First-principles data

hexagonal diamond (carbon), -1.5% (10-10) biaxial strain | PET-OMat-S (machine-learned potential) | strain energy 10.20 meV/atom | mean in-plane normal stress in the tension-positive convention -19.49 GPa
GeSi2N4 [Pm], +0.5% (100) biaxial strain | PET-OMat-S (machine-learned potential) | strain energy 0.688 meV/atom | mean in-plane normal stress in the tension-positive convention 1.969 GPa
hexagonal close-packed lutetium, -0.75% [0001] uniaxial strain | DFT (PBE) (remark: doubtful) | strain energy 0.659 meV/atom
Na3NbO8 [I-42m], +2% (001) biaxial strain | PET-OMAD-S (machine-learned potential) | strain energy 3.716 meV/atom | mean in-plane normal stress in the tension-positive convention 2.282 GPa
ordered GeS0.25Se0.75 [Pm], +3.6% [100] uniaxial strain | DFT-LDA | strain energy 2.054 meV/atom | uniaxial stress σ (positive in tension) 0.961 GPa
Ag2InScO4 [P-3m1], +2% biaxial strain in the (0001) plane, other dimensions held | PET-MAD-S 1.6 (machine-learned potential) | strain energy 8.816 meV/atom | mean in-plane normal stress in the tension-positive convention 4.753 GPa
CoPd3Ni2 [C2/m], -4.5% strain along [001], no Poisson relaxation | SevenNet-l3i5 (machine-learned potential) | strain energy 25.11 meV/atom | uniaxial stress σ (positive in tension) -13.96 GPa
YTaBr7Cl [P1], (100) plane strained biaxially by +2.4%, remaining dimensions unchanged | PET-OMat-S+D3(BJ) (machine-learned potential) | strain energy 2.551 meV/atom | mean in-plane normal stress in the tension-positive convention 0.483 GPa
Pd4AuAgSn4 [Pm], under +1.5% shear between [100] and [010] | MACE-MPA-0 (machine-learned potential) | strain energy 0.238 meV/atom | τ 0.255 GPa
M'-yttrium tantalate, -0.8% (001) biaxial strain | DFT (PBE) | strain energy 1.350 meV/atom | mean in-plane normal stress in the tension-positive convention -1.937 GPa
lead zirconium oxide [P4mm], +1.2% (100) biaxial strain | rVV10 | strain energy 2.815 meV/atom | mean in-plane normal stress in the tension-positive convention 2.560 GPa
tin(II) sulfide, 2D form, both in-plane lattice constants changed by +1.5% | PET-OMat-S (machine-learned potential) | strain energy 2.631 meV/atom | average in-plane stress σ2D (+ tensile, − compressive) 0.607 N/m
ordered Zr0.25Ti0.75O2 [C222], +1.6% (010) biaxial strain | rigid-ion Morse (force field) | strain energy 6.181 meV/atom | mean in-plane normal stress in the tension-positive convention 5.028 GPa
NaZnAs [P4/nmm], (001) plane strained biaxially by +2.25%, remaining dimensions unchanged | DFT (PBE) | strain energy 6.128 meV/atom | mean in-plane normal stress in the tension-positive convention 2.055 GPa
Al2PAs [P3m1], +0.75% biaxial strain in the (0001) plane | r2SCAN meta-GGA | strain energy 1.404 meV/atom | mean in-plane normal stress in the tension-positive convention 1.368 GPa
Fe3PdNi2 [C2/m], -2% biaxial strain in the (001) plane | PET-OMat-S (machine-learned potential) | strain energy 8.634 meV/atom | mean in-plane normal stress in the tension-positive convention -5.740 GPa
ordered Sn0.125Si0.875C [R3m], under +2.25% shear between [11-20] and [1-100] | PET-MAD-S 1.6 (machine-learned potential) | strain energy 2.907 meV/atom | τ 3.813 GPa
K2NiF4-type Sr2ZrO4, -1.6% [001] uniaxial strain | PET-OMAD-S (machine-learned potential) | strain energy 2.513 meV/atom | uniaxial stress σ (positive in tension) -3.341 GPa
InAlN2 [P3m1], +3% uniaxial strain along [0001], other dimensions held | DFT (PBE) | strain energy 10.24 meV/atom | uniaxial stress σ (positive in tension) 8.620 GPa
beta-Ga2O3 [C2/m], +1.5% biaxial strain in the (001) plane | DFT (PBEsol) | strain energy 4.052 meV/atom | mean in-plane normal stress in the tension-positive convention 4.892 GPa
HfPtSi [Pnma], +2% (001) biaxial strain | DFT (PBEsol) | strain energy 13.81 meV/atom | mean in-plane normal stress in the tension-positive convention 6.838 GPa
ordered W0.25Mo0.75Se0.25Te1.75 [P3m1], +1.5% (0001) biaxial strain | rVV10 | strain energy 5.071 meV/atom | mean in-plane normal stress in the tension-positive convention 2.048 GPa
ordered Ge0.125Si0.875 [I-42m], -1% (001) biaxial strain | SevenNet-0 (machine-learned potential) | strain energy 1.917 meV/atom | mean in-plane normal stress in the tension-positive convention -1.468 GPa
ordered CsZnCl1.5Br1.5 [P-6m2], +2.4% (10-10) biaxial strain | PET-OMat-S (machine-learned potential) | strain energy 3.462 meV/atom | mean in-plane normal stress in the tension-positive convention 0.693 GPa